1. hexagonal LuPtIn in P$\bar{6}$2m: r2SCAN formation energy from the elements -1.09 eV atom⁻¹
2. Cr5B2P in I4/mcm: r2SCAN cell volume per atom 10.1 Å^3/atom
3. tetragonal CaNdNiO$_4$ in I4mm, (211) face: r2SCAN surface energy per unit area 1.34 J/m2
4. Zr3HgO in Cmcm: r2SCAN calculated density 9.01 g/cc, energy above the convex hull of competing phases 8 meV/atom, cohesive energy E$_c$ 5.36 eV atom⁻¹, density of states at the Fermi level 0.53 per eV per atom
5. half-Heusler ScPdBi in F-43m: r2SCAN relative energy of the PbFCl-type structure 144 meV/atom
6. triclinic Cs$_4$Pd(PO$_4$)$_2$ in P$\bar{1}$: HSE06 cell volume per atom 21.9 Å^3/atom
7. orthorhombic Cs$_3$OCl in Pnma: r2SCAN net magnetic moment μ 0.00 μB per atom
8. monoclinic Sr$_2$(CN$_2$)Br$_2$ in C2/m: HSE06 theoretical E$_g$ (direct) 5.68 eV